DFT results

crystal  space group  case  functional  remark  equilibrium activation energy of diffusion by Ta vacancies, from its most stable site (Ta-rich) [eV]  equilibrium activation energy of diffusion by Ta vacancies, from its most stable site (N-rich) [eV]
trigonal Ta2N  P-31m  Cu solute, rich conditions defined by equilibrium with the elemental solids or by vacancy formation energies falling to zero, other intermetallic or compound phases disregarded  r2SCAN  this method missed its lab check  5.71  4.17